Calculations on the Mn-doped Σ11(113)[1-10] symmetric tilt grain boundary in bcc Mo (substituting for Mo, 1.01 solute atoms per nm²) with PBEsol + Landauer transport (remark: the same calculation in r2SCAN missed its lab check on pure metals' clean boundaries; what a magnetic solute adds depends strongly on the functional; the functionals differ on the solute's moment; may not be converged; its magnetic state is unsure) yield a specific resistance added to the clean boundary's of 0.021 fΩ m², a specific resistance of 0.837 fΩ m², a mean electron reflection probability of 51.3 % and a Landauer conductance per area of 0.6131 ×10¹⁵ S/m².
Calculations on gallium in an interstitial position in zinc blende ZnS [F-43m, No. 216] (in the lowest form on its migration path) with r²SCAN (remark: a rival form or path lies close; not checked against measurements) yield a lowest principal value of the elastic dipole (positive if it expands the crystal) (charge +3, Fermi level at the valence band top) of 14.8 eV, a middle principal value of the elastic dipole (positive if it expands the crystal) (charge +3, Fermi level at the valence band top) of 14.8 eV and a highest principal value of the elastic dipole (positive if it expands the crystal) (charge +3, Fermi level at the valence band top) of 15.1 eV.
With GGA-PBEsol, we obtain for Ni at the Σ5 (001) twist grain boundary in fcc Cu (one solute atom per 0.64 nm²) (remark: only its sign in r2SCAN was checked against measurements) a Rice-Wang change in the work of separation per solute atom (negative if embrittling) (solute at its most stable site on either fracture surface) of -0.03 eV.
Calculations on the aqueous cleavage of the Si-H bond of SiH(CH3)2-H (a cluster model of hydrogen-rich SiC or SiCO) by F⁻ (3 further explicit waters, etchant at 1 mol/L, associative path) with LC-ωPBE-D3(BJ)/SMD//B3LYP-D4 (remark: this method missed its lab check) yield a Gibbs energy of the reactant complex relative to the separated reactants (25 °C) of 32.6 kJ/mol, a Gibbs energy of the first transition state relative to the separated reactants (Si-F forms, 25 °C) of 93.8 kJ/mol, a Gibbs energy of the second intermediate relative to the separated reactants (with the bond broken and a new group on the center, 25 °C) of 105.6 kJ/mol, a Gibbs energy of the third transition state relative to the separated reactants (H transfer, 25 °C) of 111.8 kJ/mol and a Gibbs energy of the product complex relative to the separated reactants (25 °C) of 0.3 kJ/mol.
With DD-RSH-CAM, we obtain for iron in an interstitial position in InAl<sub>3</sub>P<sub>4</sub> [P-43m, No. 215] (an ordered alloy) (remark: a lower state may be missing; this method missed its lab check on levels) a zero phonon line (hole capture at charge +1) of 1.62 eV, a relaxation energy (hole capture at charge +1) of 0.29 eV, a mean phonon energy (hole capture at charge +1) of 35 meV, a lower bound on the Huang Rhys factor (hole capture at charge +1) of 8.3, a classical barrier to nonradiative capture (hole capture at charge +1) of 1.52 eV and an emission peak if radiative (hole capture at charge +1) of 1.33 eV.
Calculations on the V_O+H complex in a-SnZnO with Sn:Zn = 1:2 (mean over sites) with HSE06 (relaxed in HSE06) + transition-state theory with r2SCAN prefactors (remark: a learned potential made the glass; not checked against measurements) yield a log10 of the lowest-barrier hop's rate per second (charge +1, H moves among the metals, at 100 °C) of -10.5, a log10 of the lowest-barrier hop's rate per second (charge +1, H moves among the metals, at 250 °C) of -3.6 and a log10 of the lowest-barrier hop's rate per second (charge +1, H moves among the metals, at 400 °C) of 0.2.
Calculations on CH<sub>3</sub>CH<sub>2</sub>OH* → CH<sub>3</sub>CHOH* + H* on Ir(111) already carrying 2.9 × 10¹⁴ PF<sub>3</sub>/cm² (1.03 nm² cell) with harmonic transition-state theory on r2SCAN+rVV10//rev-vdW-DF2 (remark: the same calculation in rev-vdW-DF2 missed its lab check on clean surfaces' barriers; any barrier to entering the layer is left out) yield a log10 of the reaction probability per collision from the gas (300 °C, if the layer doesn't block it) of -0.4.
Calculations on Si<sub>2</sub>H<sub>6</sub>(ads) → SiH<sub>3</sub>SiH<sub>2</sub>(ads) + H(ads) on iPr-amd-precovered (1.3 nm⁻²) Ni/Si-terminated NiSi(111) (1.54 nm² cell, iPr-amd: N,N'-diisopropylacetamidinate) with harmonic transition-state theory on r2SCAN+rVV10//rev-vdW-DF2 (remark: the same calculation in rev-vdW-DF2 missed its lab check on clean surfaces' barriers; the layer rearranges into a higher form than its reference, and a lower one may exist; the barrier may be far too high, as the top wasn't joined to the reactant; any barrier to entering the layer is left out; no saddle, as the path falls straight to the products) yield a log10 of the reaction probability per collision from the gas (300 °C, if the layer doesn't block it) of 0.0.